Simulation summary

ωB97M-V//ωB97X-D3(BJ) gives the gas-phase dissociative ionization e⁻ + GeH2F2 → GeH2F⁺ + F + 2 e⁻ (remark: not checked against measurements) a 0 K thermochemical threshold energy of 13.69 eV.
B2GP-PLYP-D3(BJ)//ωB97X-D3(BJ) gives the gas-phase dissociative ionization e⁻ + GeMe3Et → GeMe3 + C2H5⁺ + 2 e⁻ (remark: not checked against measurements) a 0 K thermochemical threshold energy of 11.34 eV.
PBE0-D3(BJ)//ωB97X-D3(BJ) gives the gas-phase dissociative ionization e⁻ + Mo(NtBu)(OH) → Mo(NtBu)⁺ + OH + 2 e⁻ (remark: not checked against measurements) a 0 K thermochemical threshold energy of 10.87 eV.
PBE0-D3(BJ)//ωB97X-D3(BJ) gives the gas-phase dissociative ionization e⁻ + GeF2Br → GeF2 + Br⁺ + 2 e⁻ (remark: not checked against measurements) a 0 K thermochemical threshold energy of 12.98 eV.
r²SCAN-D4//ωB97X-D3(BJ) gives the reaction CHFBr(g) + e⁻ → CHBr⁺(g) + F(g) + 2e⁻ (remark: not checked against measurements) a 0 K thermochemical threshold energy of 13.90 eV.
ωB97M-V//ωB97X-D3(BJ) predicts that the gas-phase dissociative electron attachment e⁻ + CH2NMe2 → NMe2 + CH2⁻ (parent molecule: dimethylaminomethyl radical) (remark: not checked against measurements) has a 0 K thermochemical threshold energy of 3.48 eV.
PBE0-D3(BJ)//ωB97X-D3(BJ) gives the gas-phase dissociative electron attachment e⁻ + c-C3F6 → C3F5⁻ (SMILES F[C]1C(F)(F)C1(F)F) + F (parent molecule: hexafluorocyclopropane) (remark: not checked against measurements) a 0 K thermochemical threshold energy of 2.21 eV.
CCSD(T)//ωB97X-D3(BJ) predicts that O⁺ fragment ion production via e⁻ + Mo(O)H → MoH + O⁺ + 2e⁻ in the gas phase (remark: not checked against measurements; some of this molecule's thresholds have a large triples correction) has a 0 K thermochemical threshold energy of 19.48 eV.
ωB97M-V//ωB97X-D3(BJ) gives the gas-phase dissociative electron attachment e⁻ + GeCl2(NMe2)2 → GeCl2(NMe2)⁻ + NMe2 (remark: not checked against measurements) a 0 K thermochemical threshold energy of -0.10 eV.
PBE0-D3(BJ)//ωB97X-D3(BJ) predicts that the gas-phase dissociative electron attachment e⁻ + Ir(EtCp)(CO) → Ir(EtCp)⁻ + CO (remark: not checked against measurements; a ground state's spin is unsure) has a 0 K thermochemical threshold energy of 2.07 eV.
ωB97M-V//ωB97X-D3(BJ) predicts that the reaction MoHF2(g) + e⁻ → MoHF⁺(g) + F(g) + 2e⁻ (remark: not checked against measurements) has a 0 K thermochemical threshold energy of 13.82 eV.
ωB97M-V//ωB97X-D3(BJ) predicts that the gas-phase dissociative electron attachment e⁻ + TeHMe → TeMe + H⁻ (remark: not checked against measurements) has a 0 K thermochemical threshold energy of 1.89 eV.
ωB97M-V//ωB97X-D3(BJ) predicts that the gas-phase negative-ion formation process SbBr + e⁻ → Br⁻ + Sb (remark: not checked against measurements) has a 0 K thermochemical threshold energy of -0.65 eV.
ωB97M-V//ωB97X-D3(BJ) predicts that the gas-phase dissociative electron attachment e⁻ + BaI → Ba + I⁻ (remark: not checked against measurements; the neutral has a lower form) has a 0 K thermochemical threshold energy of 0.13 eV.
CCSD(T)//ωB97X-D3(BJ) predicts that the reaction HfHF3(g) + e⁻ → HfF3⁻(g) + H(g) (remark: not checked against measurements) has a 0 K thermochemical threshold energy of 2.08 eV.
B2GP-PLYP-D3(BJ)//ωB97X-D3(BJ) gives the gas-phase dissociative electron attachment e⁻ + Htfac → CH3C(O)CHCCF3 + OH⁻ (parent molecule: trifluoroacetylacetone (enol)) (remark: not checked against measurements) a 0 K thermochemical threshold energy of 3.40 eV.
r²SCAN-D4//ωB97X-D3(BJ) gives the dissociation of an isolated NbOF3 molecule into NbOF2 and F⁻ upon capture of a free electron (remark: not checked against measurements) a 0 K thermochemical threshold energy of 3.02 eV.
PBE0-D3(BJ)//ωB97X-D3(BJ) predicts that the dissociative (e,2e) reaction of gas-phase BeCl leading to Cl⁺ and atomic Be (remark: not checked against measurements) has a 0 K thermochemical threshold energy of 17.13 eV.
PBE0-D3(BJ)//ωB97X-D3(BJ) predicts that the gas-phase dissociative ionization e⁻ + GaMe(NEt2) → Ga(NEt2) + CH3⁺ + 2 e⁻ (remark: not checked against measurements) has a 0 K thermochemical threshold energy of 11.11 eV.
r²SCAN-D4//ωB97X-D3(BJ) predicts that the reaction AlHI(g) + e⁻ → AlH⁺(g) + I(g) + 2e⁻ (remark: not checked against measurements) has a 0 K thermochemical threshold energy of 10.57 eV.
CCSD(T)//ωB97X-D3(BJ) predicts that the gas-phase dissociative ionization e⁻ + CH2tBu → tBu⁺ + CH2 + 2 e⁻ (parent molecule: neopentyl radical) (remark: not checked against measurements) has a 0 K thermochemical threshold energy of 10.86 eV.
B2GP-PLYP-D3(BJ)//ωB97X-D3(BJ) predicts that the gas-phase ion-pair formation e⁻ + IrCp(CO)(PF3) → IrCp(CO)⁺ + PF3⁻ + e⁻ (remark: not checked against measurements) has a 0 K thermochemical threshold energy of 10.52 eV.
PBE0-D3(BJ)//ωB97X-D3(BJ) predicts that the gas-phase dissociative ionization e⁻ + Cu(nacnac)(NH3) → Cu(nacnac)⁺ + NH3 + 2 e⁻ (nacnac: N,N'-dimethyl-2,4-pentanediiminato) (remark: not checked against measurements) has a 0 K thermochemical threshold energy of 7.36 eV.
ωB97M-V//ωB97X-D3(BJ) predicts that the gas-phase dissociative electron attachment e⁻ + Hdmap → CH3CH(CH2)OH + NMe2⁻ (parent molecule: 1-dimethylamino-2-propanol) (remark: not checked against measurements) has a 0 K thermochemical threshold energy of 2.97 eV.